Computed values

1. 2H-stacked WSe2 (P63/mmc) in which osmium substitutes for 4.17% of the tungsten atoms (impurity density 6.7×10²⁰ cm⁻³), bulk layered crystal, periodic array of neutral dopants, at the undoped r2SCAN+rVV10 lattice, site symmetry mm2: r2SCAN+rVV10 (remark: not checked against measurements) lattice strain parallel to c on releasing the cell constraint -0.052 %, strain normal to the c axis if the cell were allowed to relax 0.085 %, linear lattice strain per unit dopant concentration 0.59 Å^3, calculated strain-only band gap change ΔE_g on doping -0.003 eV
2. F-doped GaN (P63mc, 2.78% of N sites substituted, 1.2×10²¹ cm⁻³), periodic array of neutral dopants, at the undoped r2SCAN lattice, site symmetry m: r²SCAN (remark: not checked against measurements; another form is close in energy, and other methods may prefer it) lattice strain parallel to c on releasing the cell constraint 0.488 %, strain normal to the c axis if the cell were allowed to relax 0.047 %, linear lattice strain per unit dopant concentration 1.59 Å^3, calculated strain-only band gap change ΔE_g on doping -0.054 eV